## KFeCl4 in Pnna
HSE06 results
calculated band gap: 3.76 eV

## strontium actinium vanadium oxide SrAcVO4 in I4mm, no. 107
HSE06 results
calculated band gap: 2.07 eV

## ordered Mg0.2Zn0.8S in P3m1, no. 156
HSE06 results
calculated band gap: 3.45 eV

## GeF2 in Pnma, no. 62
HSE06 results
calculated band gap: 5.21 eV

## thallium actinium uranium oxide TlAcUO6 in P-31c, no. 163
HSE06 results
calculated band gap: 3.55 eV

## Rh2HfGa in I4/mmm
r2SCAN results
calculated band gap: 0.00 eV

## barium calcium tungsten nitride BaCa2WN4 in Pbca, no. 61
HSE06 results
calculated band gap: 3.65 eV

## AcReO4F2 in P1, no. 1
r2SCAN results
calculated band gap: 4.68 eV

## LiTeF5 in Cc, no. 9
r2SCAN results
calculated band gap: 6.11 eV

## hafnium manganese boride HfMnB4 in P6/mmm, no. 191
r2SCAN results
calculated band gap: 0.00 eV

## Zn2Sn2SbP3 in C2, no. 5
HSE06 results
calculated band gap: 1.06 eV

## lithium calcium protactinium sulfide Li3Ca2PaS6 in C2/m, no. 12
HSE06 results
calculated band gap: 3.38 eV